DFT results

r2SCAN predicts that tetragonal CuNiSrP₂ (I-4m2) has a density ρ of 5.71 g/cm3, an energy above the lowest-energy combination of other phases of 51 meV per atom, an energy of cohesion of 4.16 eV/atom and a Fermi-level density of states of 0.30 per eV per atom.